* Al3AsGaSb3 in Cm: HSE06@PBE calculated band gap 1.03 eV
* BaS6SrTi2 in P-6m2: DFT (PBEsol) a-axis lattice constant 6.581 Å, lattice parameter c 5.708 Å, density 3.979 g cm⁻³, avg. NN distance rNN 2.584 Å
* AlFPbS2 in P4/mmm: PET-MAD-S 1.6 (machine-learned potential) (remark: without LO-TO splitting) top zone-centre optical mode 435 cm⁻¹
* Cd2Hg2O3S in P4/mmm: DFT (PBEsol) volume 15.5 Å³ per atom